DFT results

ZnTe (zinc telluride) (F-43m), perfect a/2⟨110⟩ edge dislocation with a ⟨110⟩ line on {001}, b = 1/2⟨110⟩, line direction ⟨110⟩, slip plane (001), lowest-energy core found, periodic dislocation dipole, core separation 21 Å
functional: dielectric-dependent r2SCAN hybrid on r2SCAN geometries
remark: not checked against measurements; the crystal between the cell's cores is strongly sheared
dislocation line energy (core + elastic), average of the Te and Zn cores: 0.919 eV/Å

BAs (boron arsenide) (F-43m), 90° Shockley partials, Burgers vector 1/6⟨112⟩, line along ⟨110⟩, glide plane (111), core structure: glide set, with the double-period reconstruction, dipole array with cores 17 Å apart
functional: HSE06 on r2SCAN geometries
remark: not checked against measurements
average line energy of the As- and B-terminated dislocation cores, sum of core, elastic strain and fault terms: 0.924 eV/Å

ZnSe (zinc selenide) (F-43m), undissociated 60° dislocation, Burgers vector 1/2⟨110⟩, line along ⟨110⟩, glide plane (111), core structure: glide set, with a 5/7 ring and a single period, dipole array with cores 20 Å apart
functional: dielectric-dependent r2SCAN hybrid on r2SCAN geometries
remark: not checked against measurements
dislocation line energy (core + elastic), average of the Se and Zn cores: 0.958 eV/Å

Mo (molybdenum) (Im-3m), 1/2⟨111⟩ mixed dislocation with a character angle of 71°, 1/2⟨111⟩(110) slip system, dislocation line along ⟨111⟩, dipole array with a core–core distance of 22 Å
functional: RPBE on PBEsol geometries
remark: not checked against measurements
E/L (core + elastic): 1.474 eV/Å

AlN (aluminum nitride) (P6₃mc), threading edge dislocation (TED), Burgers vector 1/3⟨11-20⟩, line along [0001], glide plane (1-100), core structure: 4 ring, dipole array with cores 18 Å apart
functional: dielectric-dependent r2SCAN hybrid on r2SCAN geometries
remark: not checked against measurements
E/L (core + elastic): 2.816 eV/Å

ZnS (zinc sulfide) (F-43m), screw-oriented perfect dislocation, Burgers vector 1/2⟨110⟩, line along ⟨110⟩, core structure: shuffle set, in the middle of a six-membered ring, dipole array with cores 19 Å apart
functional: HSE06 on r2SCAN geometries
remark: not checked against measurements
E/L (core + elastic): 0.588 eV/Å

GaAs (gallium arsenide) (F-43m), vacancy Frank partial, (111) stacking fault bounded by 1/3⟨111⟩ partials running along ⟨110⟩, minimum-energy core found, arrayed dipoles with a core-to-core spacing of 18 Å
functional: HSE06 on r2SCAN geometries
remark: not checked against measurements; a split core, whose energy depends on the cell
average line energy of the As- and Ga-terminated dislocation cores, sum of core, elastic strain and fault terms: 0.875 eV/Å